Calculated properties

According to r2SCAN+rVV10, a surface Cu atom (bonded to 9 Cu, and to N of the adsorbate; 0.1 Å above the adsorbate-free surface's top heavy atom; one of 2 alike) beside the adsorbed product of the step N2H4 → NHNH2* + H* (N2H4 dissociates at a bond to H) on bare Cu(111) (coverage 1.14 per nm²) (remark: the product may have lower forms) has a minimum Cu–Cu bond length of 2.45 Å, a longest Cu-Cu bond distance of 2.71 Å and a Cu–N bond length to the adsorbate of 2.05 Å.